First-principles data

## Nb5VW4 [P4/mmm]
rev-vdW-DF2 results
DOS near EF (about ±0.2 eV): 0.850 states/eV per atom

## orthorhombic intermetallic YCu3Ga2 [#65], neutral Vac_Ga, simulation box of 36 atoms
BEEF-vdW results
DOS near EF (about ±0.4 eV): 0.411 states/eV per atom

## monoclinic ordered In0.8Al0.2P0.2As0.8 [#8], neutral Al_In (site 4 of 4), supercell size: 30 atoms, reference: pure elements
GGA-PBEsol results
E_form: -0.45 eV

## Zr6FeGa2 [P-62m], Pb substituting for Ga, 1 in 6
GGA-PBEsol results
ΔE_sub: 0.62 eV

## orthorhombic barium aluminum germanide (Ba7Al4Ge9) [#42], neutral Vac_Ba (13-fold site), simulation box of 40 atoms
r²SCAN results
DOS near EF (about ±0.4 eV): 0.276 states/eV per atom

## tetragonal intermetallic ScZrRuGa [#99], neutral Zr_Ga, simulation box of 32 atoms
r²SCAN results
mean outward displacement of first-shell atoms from the defect site: -0.001 angstrom
maximum host-atom displacement: 0.169 angstrom

## Ir5Pd [P-3m1], Pt substituting for Pd, 25% Pt
GGA-PBEsol results
DOS near EF (about ±0.4 eV): 1.019 states/eV per atom

## SiO2 [Ibam], H substituting for O (site 1 of 2), 1 in 36
r²SCAN results
total magnetization of the cell: 1 μB
maximum atom-resolved spin moment: 0.135 μB

## Mg7Sc [I4/mmm], neutral Sc-on-Mg antisite (next to 10 Mg and 2 Sc), 72-atom cell, Mg-rich
PET-MAD-S 1.6 (machine-learned potential) results
E_form: 0.19 eV

## orthorhombic intermetallic PtAu3 [#47]
TM results
DOS near EF (about ±0.2 eV): 0.380 states/eV per atom
mean carrier speed at the Fermi energy: 7.703 10⁵ m/s

## monoclinic barium hafnium zirconium phosphide (Ba3HfZr2P6) [#12]
LDA results
remark: doubtful: it includes the strain energy of another functional's geometry
ΔHf: -1.19 eV atom⁻¹

## In2PSb, (110) film, about 9 Å thick, with N for the outermost P
HSE results
theoretical band-gap energy: 1.00 eV

## hexagonal cerium silver germanide (CeAgGe) [#186], (11-20) slab, 6.7 Å slab
GGA-PBEsol results
⟨dNN⟩: 2.777 angstrom
geometric slab thickness excluding atomic radii: 4.732 angstrom
separation of the closest pair of atoms: 2.607 angstrom

## orthorhombic intermetallic NiCuAl(0 0 1) [#63], 5.7 Å slab
HSE results
WF: 4.68 eV

## orthorhombic InAlBP3 [#44]
LDA results
remark: doubtful
average electron effective mass: 0.37 mₑ

## rhombohedral tantalum niobium molybdenum selenide (Ta2Nb2MoSe10) [#160], neutral Vac_Se (site 2 of 10), supercell size: 45 atoms, reference: pure elements
rVV10 results
E_form: 2.29 eV